Compound & Symmetry & System & Theory & Remark & Result \\
\hline
gas-phase DEA reaction e⁻ + BeCl → Be + Cl⁻ & - & - & PBE0-D3(BJ)//ωB97X-D3(BJ) & not checked against measurements & thermochemical threshold energy at 0 K 0.63 eV \\
charge-compensated Be-doped tetragonal HfO2 (P42/nmc) with Be on 6.25% of cation sites and vacancies on 3.12% of O sites & - & stress-free, one quasi-random Hf30Be2O62 cell & r²SCAN+rVV10 & the tetragonal cell is distorted, and is tetragonal only on average & effective coordination number of Be 3.4; mean bond length of Be 1.611 Å; effective coordination number of Hf 6.5; mean bond length of Hf 2.126 Å; effective coordination number of O 3.1; mean bond length of O 2.078 Å \\
metallic rhodium (Rh) & Fm-3m & edge dislocations with b = 1/2⟨110⟩, Burgers vector 1/2⟨110⟩, line along ⟨112⟩, glide plane (111), dipole array with cores 24 Å apart & PBEsol & not checked against measurements; includes a splitting whose width the cell sets & core energy (core radius b) 0.247 eV/Å \\
4H-SiC & P63mc & B on Si's site next to N on C's site, 4H polytype, charge 0, on the Si site with 4 C at 1.89 to 1.90 Å and the C site with 4 Si at 1.88 to 1.90 Å & r2SCAN & such values missed their lab check; the frozen core may make Si's shifts 10 to 20% too large & initial-state Si 2p binding-energy shift from the perfect crystal (mean over 3 atoms 2.4 Å from the defect's centre) 0.35 eV; initial-state Si 2p binding-energy shift from the perfect crystal (mean over 2 atoms 3.1 Å from the defect's centre) -0.02 eV; initial-state Si 2p binding-energy shift from the perfect crystal (mean over 3 atoms 3.8 Å from the defect's centre) -0.02 eV \\
an isolated pair of neutral Ar and Cd atoms & - & lowest electronic state found, relative to the separate atoms & scalar-relativistic ωB97M-V & not checked against measurements & interaction energy (3.5 Å apart) 0.020 eV \\
AlN (wurtzite), Li content 12.5% and Hf content 25% of cation sites & - & stress-free, one quasi-random Al30Hf12Li6N48 cell & HSE06 & - & longitudinal sound speed along c at open circuit 6.46 km/s \\
shorted capacitor of polar (Pca21) Hf0.5Zr0.5O2 (001) on Ti-ended TiN(111) and under W(110) & - & 8 cation planes thick, ordered alloy, rock-salt TiN and bcc W strained to fit the film, abrupt single-domain model, polarization counted from cubic fluorite, polarized toward the top interface, at the interface that the polarization points away from & r²SCAN+rVV10 & not checked against measurements & areal density of contacts from the film's Hf to the electrode's Ti 13.9 per nm²; shortest length of contacts from the film's Hf to the electrode's Ti 2.96 Å; mean length of contacts from the film's Hf to the electrode's Ti 3.48 Å \\
gas-phase dissociative electron attachment e⁻ + Cu(NHMe) → Cu⁻ + NHMe & - & - & B2GP-PLYP-D3(BJ)//ωB97X-D3(BJ) & not checked against measurements & thermochemical threshold energy at 0 K 1.11 eV \\
a-In–Ga–Zn–O with cation ratio In:Ga:Zn = 3:2:1 & - & O atom (bonded to 3 In; 3.72 Å from the defect) at an O vacancy holding two H (charge 0; as two H on metals; the missing O was bonded to 2 In and 1 Zn; nearest metals In at 2.0 Å, Zn at 2.3 Å, In at 2.4 Å, Ga at 2.8 Å and Ga at 3.4 Å) & HSE06 on r²SCAN geometries & such values missed their lab check; a learned potential made the glass & quadrupole coupling C_Q of ¹⁷O 5.35 MHz \\
aqueous cleavage of the Ge-N bond of Ge(OH)3-NHGeH3 (a cluster model of germanium oxynitride) by OH⁻ & - & 3 further explicit waters, etchant at 1 mol/L, associative path & ωB97M-V/SMD//B3LYP-D4 & this method missed its lab check & electronic energy of the third intermediate relative to the separated reactants (adduct) -79.4 kJ/mol; electronic energy of the fourth transition state relative to the separated reactants (Ge-N breaks) -68.9 kJ/mol; electronic energy of the product complex relative to the separated reactants -90.6 kJ/mol \\
germanium (Ge) & Fd-3m & ordered Ti-for-Ge substitution (1 per 16 Ge sites), neutral Ge15Ti cell of symmetry F-43m, in tension along [111], other stresses relaxed & r2SCAN & - & transverse strain (perpendicular to the load and to [1-10], at 15% tensile strain) -2.5 %; transverse strain (perpendicular to the load and to [1-10], at 17.5% tensile strain) -3.0 %; transverse strain (perpendicular to the load and to [1-10], at 18.6% tensile strain) -3.2 %; transverse strain (perpendicular to the load and to [1-10], at 20% tensile strain) -3.4 % \\
added Al atom in a-Zn2SiO4 & - & charge +3, Fermi level at mid-gap, mean over cells' lowest sites & r²SCAN+rVV10 on r²SCAN geometries & not checked against measurements; a learned potential made the glass & solution energy (against bulk Al) -5.45 eV; solution energy (against a free Al atom) -9.19 eV \\